Computed values

formula & symmetry & case & method & remark & result \\
\hline
BiSb$_3$Te$_6$ & - & 2D sheet & PBE & - & ionization energy 4.5 eV \\
Ga3As2Sb & P2/m & on the lattice of In3As2Sb & rev-vdW-DF2 & - & density of states within about 0.4 eV of the Fermi energy 0.488 states/eV per atom \\
CdMgTe$_2$ & #160 & - & SevenNet-l3i5 (machine-learned potential) & without LO-TO splitting & highest-frequency Γ mode without LO–TO splitting 233 cm⁻¹ \\
PtZrS$_4$ & #10 & (100) biaxial strain, ε$_∥$ = -4.5%, ε$_⊥$ = 0 & GW (G0W0@PBE) & doubtful: the step to a band edge, which was taken from another method's bands, may not hold here & calculated energy gap 0.8 eV \\